Relaxed structures from a DFT study of Cu on Ga's site at the Sb core of the 90° Shockley partial in GaSb (F-43m)

They can include metastable forms and reference structures, such as a clean host or a free molecule. Learned potentials proposed many of the starting structures, and made any amorphous part.

The defect in the dipole's cell (CuGa287Sb288, charge -1), relaxed in r2SCAN:
576
Lattice="21.2393 -21.3152 0.0118 23.7565 21.3152 -0.032 0 0 17.3492" pbc="T T T"
Sb 22.11 -18.208 0.012
Ga 24.586 -17.308 0.011
Sb 16.958 -14.651 0.007
Sb 24.482 -14.651 0.008
Ga 19.465 -13.758 0.012
Ga 26.949 -13.714 0.002
Sb 11.88 -11.098 0.02
Sb 19.437 -11.092 0.008
Sb 26.92 -11.072 0
Ga 21.946 -10.208 0.006
Sb 29.436 -7.553 -0.006
Sb 21.983 -7.546 0.007
Ga 24.492 -6.654 0.002
Ga 31.929 -6.676 0.014
Ga 9.306 -6.619 0.016
Ga 16.981 -6.646 0
Sb 9.214 -3.952 0.018
Sb 24.617 -3.993 0.002
Sb 32 -4.028 0.01
Ga 4.147 -3.101 0.018
Ga 19.657 -3.108 0.001
Ga 27.129 -3.092 -0.008
Sb 20.013 -0.46 0.001
Ga 1.224 0.448 0.033
Sb 38.312 3.029 -0.019
Sb 22.86 3.102 -0.003
Sb 15.519 3.235 -0.001
Ga 33.102 3.91 0.013
Ga 25.388 4.006 -0.005
Ga 40.799 3.996 -0.015
Ga 17.998 4.056 0
Sb 33.092 6.607 0.025
Sb 18.069 6.689 0.005
Sb 25.506 6.665 -0.003
Ga 28.032 7.543 0
Ga 35.621 7.518 -0.011
Ga 20.556 7.564 -0.003
Sb 13.124 10.188 -0.017
Sb 20.578 10.21 0.001
Sb 28.067 10.21 -0.002
Ga 15.609 11.055 0.024
Ga 23.065 11.107 -0.008
Ga 30.584 11.099 0.011
Sb 23.024 13.763 -0.01
Sb 30.557 13.771 -0.005
Ga 18.054 14.578 -0.014
Ga 25.517 14.656 -0.012
Sb 25.408 17.314 -0.019
Ga 20.398 18.18 -0.016
Sb 3.769 -0.445 0.098
Ga 8.597 0.434 0.077
Sb 15.58 13.69 0.062
Ga 34.493 -3.165 0.186
Ga 14.949 0.674 0.337
Sb 35.034 -0.579 0.59
Ga 12.659 0.664 1.337
Sb 37.623 -0.662 1.917
Sb 13.229 -3.858 2.004
Sb 11.875 3.155 2.024
Sb 30.627 -11.094 2.144
Ga 13.173 -6.549 2.095
Ga 15.857 -3.044 2.142
Sb 31.131 -0.493 2.115
Ga 26.287 0.456 2.089
Ga 42.502 0.462 2.133
Ga 36.908 3.83 2.149
Ga 7.026 4.058 2.121
Ga 14.288 4.147 2.132
Sb 36.877 6.552 2.149
Ga 9.414 7.594 2.098
Sb 21.652 17.287 2.15
Ga 24.119 18.193 2.148
Sb 18.369 -18.2 2.17
Ga 20.858 -17.3 2.18
Sb 20.741 -14.645 2.175
Sb 28.185 -14.618 2.153
Ga 15.642 -13.806 2.175
Ga 23.234 -13.757 2.173
Sb 15.646 -11.112 2.17
Sb 23.196 -11.101 2.17
Ga 33.127 -10.276 2.159
Ga 10.623 -10.164 2.192
Ga 18.168 -10.212 2.179
Ga 25.686 -10.201 2.171
Sb 33.118 -7.651 2.163
Sb 10.635 -7.463 2.18
Sb 18.21 -7.536 2.186
Sb 25.717 -7.55 2.169
Ga 20.738 -6.659 2.177
Ga 28.212 -6.667 2.159
Sb 5.456 -3.965 2.195
Sb 20.867 -3.994 2.184
Sb 28.314 -4.013 2.16
Ga 38.004 -3.267 2.169
Ga 23.396 -3.094 2.167
Ga 30.81 -3.145 2.175
Ga 7.964 -3.02 2.23
Sb 16.412 -0.428 2.243
Sb 23.733 -0.445 2.152
Ga 18.905 0.446 2.202
Ga 5.08 0.459 2.248
Sb 4.589 3.103 2.169
Sb 19.152 3.103 2.171
Sb 26.643 3.104 2.152
Ga 21.65 3.998 2.168
Ga 29.219 3.958 2.151
Sb 29.3 6.637 2.161
Sb 21.768 6.655 2.166
Sb 14.351 6.758 2.168
Ga 31.845 7.508 2.201
Ga 16.848 7.562 2.174
Ga 24.268 7.559 2.165
Sb 16.854 10.195 2.187
Sb 24.308 10.219 2.165
Sb 31.867 10.205 2.18
Ga 19.334 11.086 2.171
Ga 26.814 11.114 2.164
Sb 19.291 13.73 2.168
Sb 26.789 13.778 2.16
Ga 21.764 14.635 2.161
Ga 29.297 14.684 2.167
Sb 23.77 20.852 2.157
Ga 35.592 -6.793 2.272
Sb 34.271 2.989 2.266
Sb 35.555 -4.168 2.361
Sb 7.671 -0.356 2.413
Ga 33.618 0.379 2.579
Sb 12.668 -0.376 3.869
Ga 12.076 -2.973 4.226
Sb 41.227 -0.466 4.249
Ga 29.89 0.441 4.232
Ga 38.646 0.436 4.181
Ga 10.67 4.109 4.223
Sb 22.117 -18.204 4.347
Sb 16.96 -14.658 4.34
Sb 24.474 -14.655 4.343
Ga 19.469 -13.766 4.342
Ga 26.953 -13.765 4.336
Sb 19.442 -11.103 4.341
Sb 26.904 -11.119 4.335
Ga 14.39 -10.163 4.328
Ga 21.949 -10.217 4.339
Ga 29.387 -10.247 4.32
Sb 21.988 -7.556 4.338
Sb 29.384 -7.616 4.329
Sb 14.41 -7.467 4.302
Ga 31.884 -6.839 4.331
Ga 24.492 -6.656 4.335
Sb 31.884 -4.224 4.328
Sb 24.615 -4 4.331
Ga 19.622 -3.086 4.348
Ga 27.123 -3.106 4.325
Sb 27.395 -0.452 4.301
Ga 1.243 0.458 4.327
Sb 15.438 3.103 4.277
Sb 22.873 3.103 4.333
Sb 38.306 3.085 4.309
Sb 8.201 3.229 4.324
Ga 17.926 3.984 4.333
Ga 25.402 4.002 4.322
Ga 40.826 3.993 4.303
Sb 18.038 6.638 4.34
Sb 10.653 6.738 4.252
Sb 25.52 6.668 4.327
Ga 20.529 7.53 4.333
Ga 35.629 7.497 4.328
Ga 13.127 7.603 4.335
Ga 28.046 7.557 4.324
Sb 13.118 10.226 4.34
Sb 20.564 10.181 4.333
Sb 28.092 10.233 4.327
Ga 23.05 11.091 4.333
Ga 30.614 11.146 4.337
Sb 23.014 13.747 4.329
Sb 30.621 13.836 4.329
Ga 18.055 14.593 4.347
Ga 25.503 14.641 4.326
Sb 25.387 17.298 4.318
Ga 20.407 18.198 4.314
Ga 24.593 -17.305 4.35
Sb 11.88 -11.112 4.353
Ga 16.955 -6.609 4.352
Ga 9.389 -6.499 4.357
Sb 39.217 -4.077 4.36
Sb 17.047 -3.935 4.362
Sb 9.412 -3.787 4.359
Ga 4.115 -3.115 4.351
Sb 3.755 -0.455 4.351
Sb 19.991 -0.439 4.423
Ga 15.153 0.431 4.391
Ga 22.542 0.452 4.358
Sb 30.443 3.06 4.354
Ga 33.073 3.884 4.448
Sb 33.092 6.587 4.401
Ga 15.621 11.037 4.365
Sb 15.601 13.662 4.402
Ga 34.298 -3.283 4.538
Ga 8.786 0.662 4.685
Sb 33.798 -0.694 5.068
Ga 11.069 0.652 5.691
Sb 31.148 -0.668 6.27
Sb 37.67 -0.507 6.429
Ga 42.49 0.451 6.417
Sb 11.819 3.141 6.371
Ga 9.424 7.578 6.441
Sb 18.349 -18.209 6.513
Ga 20.845 -17.312 6.516
Sb 20.731 -14.653 6.517
Sb 28.183 -14.611 6.521
Ga 15.695 -13.752 6.51
Ga 23.226 -13.769 6.514
Sb 15.669 -11.077 6.494
Sb 23.185 -11.112 6.512
Sb 30.63 -11.101 6.486
Ga 10.624 -10.173 6.522
Ga 18.189 -10.2 6.507
Ga 25.675 -10.219 6.502
Ga 33.117 -10.246 6.521
Sb 25.697 -7.57 6.506
Sb 33.11 -7.621 6.529
Sb 10.634 -7.474 6.522
Sb 18.228 -7.536 6.503
Ga 20.752 -6.658 6.505
Ga 28.191 -6.708 6.501
Ga 13.168 -6.555 6.492
Sb 28.256 -4.066 6.504
Sb 5.429 -3.999 6.509
Sb 20.881 -4 6.501
Sb 13.217 -3.861 6.48
Ga 30.748 -3.269 6.482
Ga 37.962 -3.172 6.508
Ga 23.409 -3.101 6.502
Ga 7.925 -3.047 6.506
Sb 23.756 -0.453 6.514
Ga 26.268 0.474 6.492
Sb 4.588 3.117 6.51
Sb 19.127 3.092 6.506
Sb 26.624 3.119 6.502
Ga 14.305 4.007 6.462
Ga 21.64 3.984 6.497
Ga 29.18 3.998 6.495
Ga 37.037 3.973 6.523
Ga 7.036 4.07 6.52
Sb 21.761 6.645 6.501
Sb 36.944 6.646 6.501
Sb 14.33 6.657 6.484
Sb 29.286 6.665 6.504
Ga 16.819 7.525 6.51
Ga 24.265 7.543 6.496
Ga 31.825 7.538 6.539
Sb 16.844 10.166 6.531
Sb 24.305 10.204 6.498
Sb 31.86 10.223 6.514
Ga 19.329 11.056 6.502
Ga 26.81 11.094 6.496
Sb 19.301 13.7 6.499
Sb 26.778 13.758 6.491
Ga 21.765 14.641 6.495
Ga 29.282 14.656 6.49
Sb 21.656 17.299 6.487
Ga 24.127 18.205 6.487
Sb 23.8 20.868 6.465
Ga 35.6 -6.799 6.58
Sb 35.565 -4.172 6.649
Ga 15.811 -3.007 6.554
Sb 7.335 -0.43 6.612
Ga 4.854 0.455 6.555
Ga 18.676 0.45 6.581
Sb 34.517 3.051 6.634
Sb 16.073 -0.346 6.737
Ga 35.238 0.473 6.953
Sb 11.068 -0.409 8.202
Sb 14.443 -7.517 8.639
Ga 11.715 -3.003 8.552
Sb 27.552 -0.455 8.598
Sb 41.385 -0.47 8.625
Ga 30.144 0.444 8.557
Ga 38.894 0.422 8.56
Sb 30.478 3.089 8.639
Ga 10.684 4.089 8.558
Sb 10.645 6.716 8.609
Ga 13.131 7.559 8.649
Sb 22.11 -18.207 8.688
Ga 24.586 -17.309 8.687
Sb 24.481 -14.651 8.683
Sb 16.963 -14.645 8.687
Ga 19.471 -13.755 8.688
Ga 26.948 -13.716 8.677
Sb 11.88 -11.103 8.696
Sb 19.438 -11.09 8.684
Sb 26.917 -11.075 8.675
Ga 14.401 -10.198 8.669
Ga 21.947 -10.208 8.681
Ga 29.41 -10.204 8.655
Sb 29.43 -7.56 8.67
Sb 21.983 -7.546 8.682
Ga 24.491 -6.655 8.678
Ga 31.923 -6.693 8.692
Ga 9.306 -6.62 8.69
Ga 16.981 -6.647 8.675
Sb 39.206 -4.103 8.655
Sb 9.214 -3.953 8.692
Sb 17.105 -3.984 8.669
Sb 24.613 -3.995 8.678
Sb 31.972 -4.044 8.696
Ga 4.149 -3.101 8.692
Ga 19.657 -3.108 8.675
Ga 27.125 -3.096 8.672
Sb 20.012 -0.46 8.675
Ga 1.229 0.45 8.707
Ga 22.527 0.455 8.658
Sb 8.264 3.112 8.659
Sb 22.859 3.102 8.671
Sb 38.337 3.052 8.686
Sb 15.518 3.235 8.674
Ga 25.386 4.007 8.671
Ga 40.832 4.006 8.668
Ga 17.998 4.055 8.675
Sb 33.097 6.597 8.698
Sb 18.069 6.688 8.68
Sb 25.505 6.665 8.671
Ga 28.029 7.544 8.676
Ga 35.628 7.512 8.674
Ga 20.555 7.562 8.671
Sb 13.124 10.186 8.658
Sb 20.578 10.207 8.675
Sb 28.066 10.21 8.672
Ga 15.611 11.047 8.699
Ga 23.065 11.106 8.666
Ga 30.583 11.1 8.684
Sb 15.584 13.682 8.742
Sb 23.026 13.762 8.664
Sb 30.556 13.771 8.668
Ga 18.056 14.573 8.658
Ga 25.518 14.655 8.662
Sb 25.411 17.314 8.655
Ga 20.401 18.18 8.658
Sb 3.772 -0.445 8.772
Ga 8.597 0.434 8.752
Ga 33.087 3.898 8.757
Ga 34.478 -3.255 8.869
Ga 14.95 0.674 9.012
Sb 34.985 -0.675 9.385
Ga 12.66 0.664 10.011
Sb 37.626 -0.659 10.611
Sb 13.229 -3.858 10.678
Sb 11.875 3.155 10.699
Sb 28.185 -14.619 10.828
Ga 23.234 -13.757 10.849
Sb 15.646 -11.113 10.847
Sb 23.196 -11.101 10.846
Sb 30.626 -11.095 10.82
Ga 33.126 -10.278 10.835
Ga 25.686 -10.202 10.847
Sb 33.115 -7.653 10.843
Sb 25.716 -7.55 10.845
Ga 28.211 -6.668 10.837
Ga 13.173 -6.549 10.769
Sb 28.31 -4.015 10.839
Ga 38 -3.275 10.844
Ga 23.395 -3.095 10.844
Ga 15.857 -3.045 10.817
Sb 31.12 -0.497 10.803
Sb 23.729 -0.445 10.826
Ga 26.281 0.458 10.77
Ga 42.509 0.464 10.817
Sb 4.589 3.103 10.845
Sb 19.151 3.103 10.846
Sb 26.643 3.105 10.826
Ga 21.65 3.998 10.843
Ga 29.219 3.961 10.843
Ga 7.026 4.058 10.796
Ga 14.288 4.147 10.807
Sb 29.299 6.64 10.835
Sb 36.877 6.552 10.837
Sb 21.768 6.654 10.841
Sb 14.351 6.758 10.844
Ga 9.414 7.593 10.773
Ga 16.848 7.561 10.85
Ga 24.268 7.558 10.841
Sb 24.308 10.219 10.839
Sb 31.867 10.204 10.849
Ga 19.334 11.084 10.843
Ga 26.814 11.114 10.839
Sb 19.292 13.729 10.842
Sb 26.789 13.778 10.834
Ga 21.766 14.634 10.833
Ga 29.297 14.683 10.84
Sb 21.654 17.286 10.824
Ga 24.122 18.193 10.821
Sb 23.775 20.852 10.83
Sb 18.372 -18.199 10.86
Ga 20.861 -17.299 10.859
Sb 20.741 -14.644 10.853
Ga 15.643 -13.806 10.858
Ga 10.623 -10.164 10.867
Ga 18.168 -10.212 10.855
Sb 10.635 -7.464 10.853
Sb 18.21 -7.537 10.861
Ga 20.737 -6.659 10.853
Sb 5.456 -3.966 10.869
Sb 20.866 -3.995 10.859
Ga 30.806 -3.149 10.873
Ga 7.964 -3.02 10.904
Sb 16.412 -0.428 10.917
Ga 18.906 0.446 10.877
Ga 5.081 0.459 10.923
Ga 36.913 3.83 10.858
Ga 31.844 7.507 10.88
Sb 16.855 10.194 10.865
Ga 35.593 -6.806 10.951
Sb 34.273 2.991 10.983
Sb 35.554 -4.181 11.064
Sb 7.672 -0.356 11.088
Ga 33.573 0.398 11.359
Sb 12.669 -0.376 12.544
Ga 12.076 -2.973 12.9
Sb 41.226 -0.473 12.918
Ga 29.887 0.446 12.926
Ga 38.637 0.41 12.942
Ga 10.671 4.108 12.898
Sb 10.654 6.738 12.928
Sb 22.118 -18.204 13.026
Ga 24.594 -17.304 13.026
Sb 16.955 -14.664 13.021
Sb 24.475 -14.654 13.018
Ga 19.464 -13.769 13.019
Ga 26.954 -13.763 13.012
Sb 11.88 -11.109 13.028
Sb 19.44 -11.105 13.017
Sb 26.906 -11.117 13.01
Ga 14.389 -10.162 13.004
Ga 21.948 -10.218 13.015
Ga 29.389 -10.243 12.995
Sb 21.987 -7.557 13.014
Sb 29.388 -7.61 13.005
Sb 14.41 -7.465 12.977
Ga 31.888 -6.823 13.011
Ga 24.49 -6.656 13.011
Ga 16.955 -6.609 13.027
Ga 9.389 -6.499 13.031
Sb 31.909 -4.209 13.014
Sb 39.216 -4.079 13.038
Sb 24.614 -4 13.007
Sb 17.047 -3.934 13.037
Sb 9.412 -3.786 13.033
Ga 4.115 -3.115 13.025
Ga 19.622 -3.086 13.024
Ga 27.121 -3.104 13.005
Sb 3.755 -0.456 13.025
Sb 27.393 -0.451 12.975
Ga 1.244 0.457 13.002
Ga 22.544 0.452 13.035
Sb 15.438 3.103 12.952
Sb 22.873 3.103 13.007
Sb 30.457 3.066 13.03
Sb 38.288 3.065 13.017
Sb 8.201 3.229 12.998
Ga 17.926 3.984 13.009
Ga 25.402 4.002 12.998
Ga 40.803 3.985 12.987
Sb 18.038 6.639 13.016
Sb 25.521 6.668 13.002
Ga 20.529 7.531 13.008
Ga 35.623 7.501 13.016
Ga 13.128 7.603 13.01
Ga 28.047 7.557 13.002
Sb 13.118 10.226 13.016
Sb 20.563 10.183 13.008
Sb 28.092 10.233 13.001
Ga 15.62 11.04 13.042
Ga 23.05 11.091 13.008
Ga 30.614 11.145 13.01
Sb 23.013 13.747 13.004
Sb 30.621 13.836 13.001
Ga 18.056 14.596 13.018
Ga 25.503 14.641 13
Sb 25.386 17.298 12.993
Ga 20.408 18.195 12.987
Sb 19.992 -0.439 13.098
Ga 15.154 0.431 13.066
Sb 33.087 6.594 13.072
Sb 15.6 13.666 13.087
Ga 34.302 -3.194 13.212
Ga 33.096 3.898 13.194
Ga 8.785 0.662 13.359
Sb 33.924 -0.612 13.833
Ga 11.069 0.652 14.365
Sb 31.188 -0.659 14.929
Sb 11.821 3.141 15.046
Sb 37.545 -0.521 15.116
Ga 42.484 0.444 15.094
Ga 14.306 4.007 15.137
Ga 9.425 7.58 15.116
Sb 23.798 20.867 15.138
Sb 18.341 -18.214 15.189
Ga 20.837 -17.315 15.192
Sb 20.729 -14.656 15.192
Sb 28.184 -14.609 15.196
Ga 15.678 -13.757 15.185
Ga 23.224 -13.77 15.189
Sb 15.666 -11.08 15.169
Sb 23.185 -11.112 15.187
Sb 30.631 -11.098 15.161
Ga 10.623 -10.17 15.196
Ga 18.185 -10.202 15.183
Ga 25.675 -10.218 15.177
Ga 33.119 -10.241 15.195
Sb 25.698 -7.569 15.181
Sb 33.115 -7.615 15.204
Sb 10.634 -7.471 15.196
Sb 18.227 -7.536 15.177
Ga 20.751 -6.659 15.18
Ga 28.192 -6.703 15.176
Ga 13.168 -6.553 15.167
Sb 28.265 -4.063 15.178
Sb 5.429 -3.999 15.184
Sb 20.88 -4 15.176
Sb 13.217 -3.859 15.154
Ga 30.753 -3.248 15.157
Ga 23.409 -3.1 15.178
Ga 37.979 -3.134 15.179
Ga 7.925 -3.047 15.181
Ga 15.811 -3.006 15.229
Sb 23.759 -0.453 15.19
Ga 4.853 0.455 15.231
Ga 26.272 0.472 15.171
Sb 4.589 3.117 15.185
Sb 19.128 3.092 15.181
Sb 26.625 3.118 15.176
Ga 36.933 3.94 15.2
Ga 21.641 3.985 15.172
Ga 29.182 3.993 15.169
Ga 7.037 4.07 15.195
Sb 21.762 6.647 15.176
Sb 36.932 6.629 15.177
Sb 14.33 6.657 15.159
Sb 29.288 6.663 15.179
Ga 16.819 7.527 15.185
Ga 24.267 7.544 15.171
Ga 31.826 7.545 15.213
Sb 16.843 10.169 15.207
Sb 24.305 10.205 15.173
Sb 31.859 10.228 15.187
Ga 19.328 11.059 15.177
Ga 26.811 11.095 15.171
Sb 19.298 13.703 15.174
Sb 26.777 13.758 15.167
Ga 21.763 14.641 15.17
Ga 29.283 14.655 15.165
Sb 21.654 17.297 15.162
Ga 24.125 18.205 15.162
Ga 35.596 -6.765 15.256
Sb 35.57 -4.142 15.317
Sb 7.334 -0.43 15.287
Ga 18.677 0.45 15.256
Sb 34.466 2.921 15.304
Sb 16.073 -0.346 15.411
Cu 35.268 0.507 15.643
Sb 11.068 -0.408 16.876
Ga 11.716 -3.003 17.227
Ga 30.164 0.439 17.196
Ga 38.873 0.392 17.184
Ga 10.685 4.089 17.232
Ga 14.4 -10.195 17.342
Ga 29.413 -10.198 17.329
Sb 14.444 -7.514 17.314
Sb 39.202 -4.104 17.326
Sb 17.105 -3.983 17.344
Sb 27.567 -0.453 17.274
Sb 41.375 -0.475 17.297
Ga 22.529 0.455 17.333
Sb 8.265 3.112 17.333
Sb 30.486 3.089 17.309
Sb 10.645 6.717 17.283
Ga 13.131 7.56 17.323
